{"formula": "Zn3In2F8", "sg": "No. 12", "case": "T/K = 300", "xc": "r²SCAN+rVV10", "frequency below which heat is carried in 100 nm grains (50%) [cm-1]": 32, "frequency below which heat is carried in 100 nm grains (90%) [cm-1]": 182}
{"formula": "barium manganate(V) (Ba3Mn2O8)", "sg": "No. 166", "case": "T/K = 300", "xc": "r²SCAN+U", "frequency below which heat is carried in 100 nm grains (50%) [cm-1]": 69, "frequency below which heat is carried in 100 nm grains (90%) [cm-1]": 340}
{"formula": "Sr3Ca3TiS8", "sg": "R-3m", "case": "at 600 K", "xc": "r²SCAN+rVV10", "frequency below which heat is carried in 100 nm grains (50%) [cm-1]": 58, "frequency below which heat is carried in 100 nm grains (90%) [cm-1]": 157}
{"formula": "olivine-type Mg2SiSe4", "case": "T/K = 600", "xc": "r²SCAN", "frequency below which heat is carried in 100 nm grains (50%) [cm-1]": 51, "frequency below which heat is carried in 100 nm grains (90%) [cm-1]": 122}
{"formula": "Sr2MnTiO6", "sg": "No. 225", "case": "T/K = 300", "xc": "r²SCAN+U", "frequency below which heat is carried in 100 nm grains (50%) [cm-1]": 179, "frequency below which heat is carried in 100 nm grains (90%) [cm-1]": 379}
{"formula": "K2Ge(IO3)6", "sg": "R-3", "case": "at 300 K", "xc": "r²SCAN", "frequency below which heat is carried in 100 nm grains (50%) [cm-1]": 44, "frequency below which heat is carried in 100 nm grains (90%) [cm-1]": 197}
{"formula": "K2PtS2", "sg": "No. 71", "case": "T/K = 600", "xc": "r²SCAN", "frequency below which heat is carried in 100 nm grains (50%) [cm-1]": 66, "frequency below which heat is carried in 100 nm grains (90%) [cm-1]": 136}
{"formula": "calcium indate (CaIn2O4)", "sg": "No. 63", "case": "T/K = 300", "xc": "r²SCAN", "frequency below which heat is carried in 100 nm grains (50%) [cm-1]": 101, "frequency below which heat is carried in 100 nm grains (90%) [cm-1]": 277}
{"formula": "defect chalcopyrite HgAl2Se4", "case": "T/K = 300", "xc": "r²SCAN", "frequency below which heat is carried in 100 nm grains (50%) [cm-1]": 35, "frequency below which heat is carried in 100 nm grains (90%) [cm-1]": 105}
{"formula": "Ba3Mn2ScO9", "sg": "No. 194", "case": "T/K = 300", "xc": "r²SCAN+U", "frequency below which heat is carried in 100 nm grains (50%) [cm-1]": 66, "frequency below which heat is carried in 100 nm grains (90%) [cm-1]": 232}
{"formula": "Mg3BeAl8O16", "sg": "P63mc", "case": "at 600 K", "xc": "r²SCAN", "frequency below which heat is carried in 100 nm grains (50%) [cm-1]": 143, "frequency below which heat is carried in 100 nm grains (90%) [cm-1]": 267}
{"formula": "Sr3YRhO6", "sg": "No. 167", "case": "T/K = 300", "xc": "r²SCAN", "frequency below which heat is carried in 100 nm grains (50%) [cm-1]": 89, "frequency below which heat is carried in 100 nm grains (90%) [cm-1]": 221}
{"formula": "Y3MnO6", "sg": "No. 36", "case": "T/K = 600", "xc": "r²SCAN+U", "frequency below which heat is carried in 100 nm grains (50%) [cm-1]": 68, "frequency below which heat is carried in 100 nm grains (90%) [cm-1]": 350}
{"formula": "gallium niobate (GaNbO4)", "sg": "No. 12", "case": "T/K = 300", "xc": "r²SCAN", "frequency below which heat is carried in 100 nm grains (50%) [cm-1]": 102, "frequency below which heat is carried in 100 nm grains (90%) [cm-1]": 336}
{"formula": "Ce3AgGeS7", "sg": "No. 173", "case": "T/K = 600", "xc": "r²SCAN", "frequency below which heat is carried in 100 nm grains (50%) [cm-1]": 43, "frequency below which heat is carried in 100 nm grains (90%) [cm-1]": 93}
{"formula": "MgFeV(P2O7)2", "sg": "No. 1", "case": "T/K = 300", "xc": "r²SCAN+U", "frequency below which heat is carried in 100 nm grains (50%) [cm-1]": 69, "frequency below which heat is carried in 100 nm grains (90%) [cm-1]": 206}
{"formula": "TiTaV2O6", "sg": "No. 1", "case": "T/K = 600", "xc": "r²SCAN+U", "frequency below which heat is carried in 100 nm grains (50%) [cm-1]": 82, "frequency below which heat is carried in 100 nm grains (90%) [cm-1]": 219}
{"formula": "MgZn2O3", "sg": "Imm2", "case": "at 300 K", "xc": "r²SCAN", "frequency below which heat is carried in 100 nm grains (50%) [cm-1]": 98, "frequency below which heat is carried in 100 nm grains (90%) [cm-1]": 224}
{"formula": "Lu2GeO5", "sg": "No. 15", "case": "T/K = 300", "xc": "r²SCAN", "frequency below which heat is carried in 100 nm grains (50%) [cm-1]": 54, "frequency below which heat is carried in 100 nm grains (90%) [cm-1]": 224}
{"formula": "AgCu2AsS4", "sg": "I-42m", "case": "at 300 K", "xc": "r²SCAN", "frequency below which heat is carried in 100 nm grains (50%) [cm-1]": 44, "frequency below which heat is carried in 100 nm grains (90%) [cm-1]": 107}
{"formula": "Ni2FeTaO6", "sg": "No. 146", "case": "T/K = 600", "xc": "r²SCAN+U", "frequency below which heat is carried in 100 nm grains (50%) [cm-1]": 78, "frequency below which heat is carried in 100 nm grains (90%) [cm-1]": 208}
{"formula": "ErAgW2O8", "sg": "No. 12", "case": "T/K = 600", "xc": "r²SCAN", "frequency below which heat is carried in 100 nm grains (50%) [cm-1]": 74, "frequency below which heat is carried in 100 nm grains (90%) [cm-1]": 690}
{"formula": "Mg2Al3CrS8", "sg": "No. 166", "case": "T/K = 300", "xc": "r²SCAN", "frequency below which heat is carried in 100 nm grains (50%) [cm-1]": 97, "frequency below which heat is carried in 100 nm grains (90%) [cm-1]": 260}
{"formula": "As2Te5", "sg": "No. 12", "case": "T/K = 600", "xc": "r²SCAN+rVV10", "frequency below which heat is carried in 100 nm grains (50%) [cm-1]": 39, "frequency below which heat is carried in 100 nm grains (90%) [cm-1]": 124}
{"formula": "La2B4O9", "sg": "No. 2", "case": "T/K = 600", "xc": "r²SCAN", "frequency below which heat is carried in 100 nm grains (50%) [cm-1]": 73, "frequency below which heat is carried in 100 nm grains (90%) [cm-1]": 351}
{"formula": "SrSnS2", "sg": "No. 14", "case": "T/K = 300", "xc": "r²SCAN+rVV10", "frequency below which heat is carried in 100 nm grains (50%) [cm-1]": 53, "frequency below which heat is carried in 100 nm grains (90%) [cm-1]": 137}
{"formula": "ZnInAlTe2Se2", "sg": "No. 1", "case": "T/K = 300", "xc": "r²SCAN+rVV10", "frequency below which heat is carried in 100 nm grains (50%) [cm-1]": 41, "frequency below which heat is carried in 100 nm grains (90%) [cm-1]": 77}
{"formula": "ordered Mg0.9375Zn0.0625O", "sg": "No. 123", "case": "T/K = 600", "xc": "r²SCAN", "frequency below which heat is carried in 100 nm grains (50%) [cm-1]": 218, "frequency below which heat is carried in 100 nm grains (90%) [cm-1]": 455}
{"formula": "MgCr5S8", "sg": "No. 119", "case": "T/K = 600", "xc": "r²SCAN", "frequency below which heat is carried in 100 nm grains (50%) [cm-1]": 72, "frequency below which heat is carried in 100 nm grains (90%) [cm-1]": 188}
{"formula": "Al2TeS4", "sg": "No. 87", "case": "T/K = 300", "xc": "r²SCAN", "frequency below which heat is carried in 100 nm grains (50%) [cm-1]": 70, "frequency below which heat is carried in 100 nm grains (90%) [cm-1]": 231}
{"formula": "MgZnSi2O6", "sg": "No. 15", "case": "T/K = 600", "xc": "r²SCAN", "frequency below which heat is carried in 100 nm grains (50%) [cm-1]": 97, "frequency below which heat is carried in 100 nm grains (90%) [cm-1]": 568}
{"formula": "FeScTeO6", "sg": "No. 102", "case": "T/K = 600", "xc": "r²SCAN+U", "frequency below which heat is carried in 100 nm grains (50%) [cm-1]": 104, "frequency below which heat is carried in 100 nm grains (90%) [cm-1]": 261}